{"compound": "Mg substituting for Ru at the coincidence interface of RuAl(110) with Ti-terminated TiN(111)", "system": "one solute atom per 1.64 nm², matched at 13:21 surface cells, rotated by 11.3°, TiN strained by 1.7% and -1.2%", "method": "PBEsol", "remark": "the same calculation in r2SCAN missed its lab check; an idealized interface, with no sites tried inside the TiN; the conductor would break within itself first", "Δ(2γ_int) per solute atom in the Rice-Wang model, solute on the RuAl fracture surface (negative = embrittling) [eV]": -1.57}
{"compound": "Cl substituting for Sc at the coincidence interface of Al3Sc(111) with N-terminated wurtzite AlN(000-1)", "system": "one solute atom per 1.16 nm², matched at 4:13 surface cells, rotated by 13.9°, AlN strained by 3.2% and 3.2%", "method": "PBEsol", "remark": "the same calculation in r2SCAN missed its lab check; an idealized interface, with no sites tried inside the AlN; a lower, rearranged form isn't counted; the conductor would break within itself first; the fracture surfaces are metastable", "Δ(2γ_int) per solute atom in the Rice-Wang model, solute on the Al3Sc fracture surface (negative = embrittling) [eV]": -1.31}
{"compound": "Nb at the Rh(111)/TaN(0001) coincidence interface with Ta-terminated WC-type TaN", "system": "1.00 nm² of interface per solute atom, surface cell ratio 16:13, relative rotation 13.9°, residual TaN strain 1.5% / 1.5%", "method": "r2SCAN", "remark": "this method missed its lab check; an idealized interface, with no sites tried inside the TaN; the host has moments that may be an artifact; the conductor would break within itself first", "Δ(2γ_int) per solute atom in the Rice-Wang model, solute on the TaN fracture surface (negative = embrittling) [eV]": 2.28, "shift in the work of separation per unit interface area due to segregation, for cleavage leaving the solute on TaN [J m⁻²]": 0.37}
{"compound": "W substitution for Cu at the (112)[1-10] symmetric tilt GB in CuAl2 (θ phase)", "system": "one segregated atom for every 0.83 nm² of boundary", "method": "r2SCAN", "remark": "not checked against measurements; the fracture surfaces are metastable", "Rice-Wang change in cleavage work per impurity atom (negative when embrittling), impurity left in place on cleavage [eV]": 1.16, "change in the Griffith work of interfacial separation due to the solute (solute left at the site where cleavage finds it) [J m⁻²]": 0.22, "FS segregation energy of the solute from a substitutional site in bulk CuAl2, solute remaining at the site exposed by cleavage (negative = bound) [eV]": 0.14}
{"compound": "Be-doped Σ5 (310)[001] symmetric tilt grain boundary of bcc Mo", "system": "one segregated atom for every 0.78 nm² of boundary", "method": "RPBE", "remark": "only its sign in r2SCAN was checked against measurements", "Rice-Wang strengthening energy per solute atom (positive = strengthening, negative = embrittling), solute in its most stable site on either fracture surface [eV]": -0.23}
{"compound": "Sn at the coincidence interface of Rh(111) with Si-terminated 3C-SiC(111)", "system": "one solute atom per 0.75 nm², matched at 4:3 surface cells, rotated by 30°, SiC strained by 0.7% and 0.7%", "method": "PBEsol", "remark": "the same calculation in r2SCAN missed its lab check; an idealized interface, with no sites tried inside the SiC; the conductor would break within itself first; includes a transfer of charge that parted faces wouldn't have", "Δ(2γ_int) per solute atom in the Rice-Wang model, solute on the SiC fracture surface (negative = embrittling) [eV]": -0.91}
{"compound": "Mn replacing Ni at the Σ11 (113)[1-10] STGB in fluorite-structure NiSi2", "system": "one segregated atom for every 0.72 nm² of boundary", "method": "RPBE", "remark": "not checked against measurements; the cut leaves faces that lie above the crystal's plain ones", "Rice-Wang strengthening energy per solute atom (positive = strengthening, negative = embrittling), solute in its most stable site on either fracture surface [eV]": 0.73}
{"compound": "interfacial Ti in the Mo(110)/two-layer graphene coincidence supercell", "system": "solute coverage of one atom per 1.12 nm², surface unit cells matched 16:22, relative rotation 6.2°, -0.1% and -2.6% strain on graphene", "method": "RPBE+D4", "remark": "the same calculation in r2SCAN missed its lab check; an idealized interface, with no sites tried inside the graphene; its dispersion energy is unsure; its electronic state is unsure", "segregation-induced change in the ideal work of separation per solute atom left on the graphene side (Rice-Wang, negative = embrittling) [eV]": 4.70}
{"compound": "substitutional Cu (on Si sites) at the Σ9 (221)[1-10] symmetric tilt grain boundary of cubic fluorite CoSi2", "system": "one segregated atom for every 1.27 nm² of boundary", "method": "RPBE", "remark": "not checked against measurements", "Rice-Wang change in cleavage work per impurity atom (negative when embrittling), impurity left in place on cleavage [eV]": 0.08}
{"compound": "W substituting for Co at the coincidence interface of Si-terminated CoSi2(111) with Ta-terminated WC-type TaN(0001)", "system": "0.86 nm² of interface per solute atom, surface cell ratio 7:12, relative rotation 10.9°, residual TaN strain -2.2% / -2.2%", "method": "r2SCAN", "remark": "this method missed its lab check; an idealized interface, with no sites tried inside the TaN; the conductor would break within itself first", "Δ(2γ_int) per solute atom in the Rice-Wang model, solute on the CoSi2 fracture surface (negative = embrittling) [eV]": 0.92, "shift in the work of separation per unit interface area due to segregation, for cleavage leaving the solute on CoSi2 [J m⁻²]": 0.17}
{"compound": "S substituting for Sc at the coincidence interface of Al3Sc(111) with Ti(0001)", "system": "one solute atom per 0.87 nm², matched at 1:4 surface cells, rotated by 0°, Ti strained by -1.6% and -1.6%", "method": "PBEsol", "remark": "the same calculation in r2SCAN missed its lab check; an idealized interface, with no sites tried inside the Ti; the conductor would break within itself first", "Rice-Wang change in work of separation per solute atom, solute on the Ti fracture surface (negative if embrittling) [eV]": -0.87}
{"compound": "fcc Cu symmetric tilt Σ5 (310)/[001] GB with Nb solute", "system": "one segregated atom for every 0.81 nm² of boundary", "method": "RPBE", "remark": "only its sign in r2SCAN was checked against measurements", "Rice-Wang change in cleavage work per impurity atom (negative when embrittling), impurity left in place on cleavage [eV]": 1.60}
{"compound": "tin at the coincidence-lattice interface between the (110) face of Mo and the (0001) face of Ti", "system": "1.05 nm² of interface per solute atom, supercell with 15:14 surface cells, rotation angle 0.4°, in-plane strains in Ti of 1.4% and -0.6%", "method": "r2SCAN", "remark": "this method missed its lab check; an idealized interface, with no sites tried inside the Ti; the partner has distorted; a lower, rearranged form isn't counted; the host has moments that may be an artifact", "Rice-Wang change in work of separation per solute atom, solute on the Mo fracture surface (negative if embrittling) [eV]": -1.75, "areal change in interface separation energy caused by the solute, solute left on the Mo surface [J m⁻²]": -0.27}
{"compound": "Ru-for-W substitution at the coincidence interface of Si-terminated 3C-SiC(111) on tetragonal WSi2(110)", "system": "0.71 nm² of interface per solute atom, surface cell ratio 4:9, relative rotation 0.2°, residual SiC strain -1.7% / -2.5%", "method": "PBEsol", "remark": "the same calculation in r2SCAN missed its lab check; an idealized interface, with no sites tried inside the SiC; includes a transfer of charge that parted faces wouldn't have", "Δ(2γ_int) per solute atom in the Rice-Wang model, solute on the SiC fracture surface (negative = embrittling) [eV]": 2.92}
{"compound": "B at the Ta-terminated Cu(111)/B1-TaN(111) coincidence interface", "system": "0.72 nm² of interface per solute atom, surface cell ratio 13:9, relative rotation 13.9°, residual TaN strain -2.3% / -2.3%", "method": "PBEsol", "remark": "the same calculation in r2SCAN missed its lab check; an idealized interface, with no sites tried inside the TaN; the partner has distorted; the conductor would break within itself first", "Δ(2γ_int) per solute atom in the Rice-Wang model, solute on the TaN fracture surface (negative = embrittling) [eV]": 0.28}
{"compound": "Pd at the Rh/β-Si3N4 coincidence phase boundary, (111) plane of Rh against (0001) plane of β-Si3N4", "system": "1.56 nm² of interface per solute atom, surface cell ratio 25:3, relative rotation 30°, residual Si3N4 strain 2% / 2%", "method": "PBEsol", "remark": "the same calculation in r2SCAN missed its lab check; an idealized interface, with no sites tried inside the Si3N4; the fracture surfaces are metastable", "Rice-Wang change in work of separation per solute atom, solute on the Rh fracture surface (negative if embrittling) [eV]": 0.08}
{"compound": "platinum at the coincidence interface joining the (111) face of copper to the tantalum-terminated (0001) face of trigonal Ta2N", "system": "0.72 nm² of interface per solute atom, surface cell ratio 13:9, relative rotation 13.9°, residual Ta2N strain -1.2% / -1.2%", "method": "PBEsol", "remark": "the same calculation in r2SCAN missed its lab check; an idealized interface, with no sites tried inside the Ta2N; the conductor would break within itself first", "Δ(2γ_int) per solute atom in the Rice-Wang model, solute on the Ta2N fracture surface (negative = embrittling) [eV]": -0.23}
{"compound": "B substituting for Si at the coincidence interface of C54 TiSi2(001) with N-terminated TiN(111)", "system": "one solute atom per 1.38 nm², matched at 7:19 surface cells, rotated by 4.2°, TiN strained by -3.1% and -3.6%, with a the shortest axis and c the longest", "method": "PBEsol", "remark": "the same calculation in r2SCAN missed its lab check; an idealized interface, with no sites tried inside the TiN; may depend strongly on the coverage; the conductor would break within itself first; the fracture surfaces are metastable", "Δ(2γ_int) per solute atom in the Rice-Wang model, solute on the TiSi2 fracture surface (negative = embrittling) [eV]": -0.44}
{"compound": "phosphorus at the coincidence-lattice interface between the (111) face of Rh and the (0001) face of Ti", "system": "1.00 nm² of interface per solute atom, supercell with 16:13 surface cells, rotation angle 13.9°, in-plane strains in Ti of 1.6% and 1.6%", "method": "r2SCAN", "remark": "this method missed its lab check; an idealized interface, with no sites tried inside the Ti; the conductor would break within itself first", "Rice-Wang change in work of separation per solute atom, solute on the Rh fracture surface (negative if embrittling) [eV]": -0.93, "areal change in interface separation energy caused by the solute, solute left on the Rh surface [J m⁻²]": -0.15}
{"compound": "Pt at the coincidence interface of Ru(0001) with bcc Ta(110)", "system": "one solute atom per 0.76 nm², matched at 6:5 surface cells, rotated by 19.5°, Ta strained by 0.2% and -1.8%", "method": "PBEsol", "remark": "the same calculation in r2SCAN missed its lab check; an idealized interface, with no sites tried inside the Ta; the conductor would break within itself first", "Rice-Wang change in work of separation per solute atom, solute on the Ta fracture surface (negative if embrittling) [eV]": -0.70}
{"compound": "tin at the Σ9 (221)[1-10] symmetric tilt grain boundary in fcc rhodium", "system": "one segregated atom for every 0.87 nm² of boundary", "method": "r2SCAN", "remark": "only its sign was checked against measurements; the host has moments that may be an artifact", "Rice-Wang strengthening energy per solute atom (positive = strengthening, negative = embrittling), solute in its most stable site on either fracture surface [eV]": -1.46, "ΔW_sep (solute at its lowest-energy fracture-surface site) [J m⁻²]": -0.27}
{"compound": "magnesium substituting for Si at the coincidence-matched interface of Si-terminated CoSi2(111) and two sheets of graphene", "system": "solute coverage of one atom per 1.10 nm², surface unit cells matched 3:7, relative rotation 10.9°, 0.1% and 0.1% strain on graphene", "method": "RPBE+D4", "remark": "the same calculation in r2SCAN missed its lab check; an idealized interface, with no sites tried inside the graphene", "Δ(2γ_int) per solute atom in the Rice-Wang model, solute on the CoSi2 fracture surface (negative = embrittling) [eV]": 0.17}
{"compound": "O interstitial at the (11-22) twin boundary in WC-type TaN", "system": "one segregated atom for every 0.84 nm² of boundary", "method": "PBEsol", "remark": "not checked against measurements", "Rice-Wang strengthening energy per solute atom (positive = strengthening, negative = embrittling), solute in its most stable site on either fracture surface [eV]": -1.49}
{"compound": "lanthanum at the coincidence-lattice interface between the (111) face of Cu and the (0001) face of Ru", "system": "0.72 nm² of interface per solute atom, supercell with 13:12 surface cells, rotation angle 16.1°, in-plane strains in Ru of -2.7% and -2.7%", "method": "RPBE", "remark": "the same calculation in r2SCAN missed its lab check; an idealized interface, with no sites tried inside the Ru; the conductor would break within itself first", "Rice-Wang change in work of separation per solute atom, solute on the Ru fracture surface (negative if embrittling) [eV]": -2.39}